{"formula": "rhombohedral Hf2S6V", "sg": "R-3", "xc": "vdW-DF2", "net moment [μB/atom]": 0.11}
{"formula": "BaSc2FeO6", "sg": "R-3", "xc": "HSE03", "net moment [μB/atom]": 0.20}